compound & space group & system & experimental value & method & calculated band gap [eV] \\
\hline
hafnium zirconium oxide (HfZr$_3$O$_8$) & P$\bar{4}$m2, #115 & +1.6% equibiaxial strain in (110) & - & GLLB-SC & 7.25 \\
HZO & Cmmm, #65 & -3% equibiaxial strain in (001) & - & GW (G0W0 from PBE) & 5.45 \\
K2TaNbO6 & Fm-3m & - & KTa0.5Nb0.5O3 (alloy): band gap 3.6 eV & DFT (LDA) & 1.75 \\
tungsten hafnium vanadium oxide (WHf$_2$VO$_8$) & Pm, #6 & cell parameters taken from WTi$_2$VO$_8$ & - & hybrid DFT (HSE06) & 0.00 \\
MgCdTi2O6 & R3 & +1.2% uniaxial strain along [1-100] & - & DFT (PBE) & 3.12 \\
cubic cesium lead bromide & Pm$\bar{3}$m, #221 & - & - & GW (G0W0 from LDA) & 2.62 \\
Hf$_6$VSiC$_4$ & P$\bar{6}$m2, #187 & cell parameters taken from Ti$_6$VSiC$_4$ & - & rSCAN & 0.00 \\
KSbSe$_2$ & P2/c, #13 & -1.5% equibiaxial strain in (100) & - & HSE06@PBE & 1.73 \\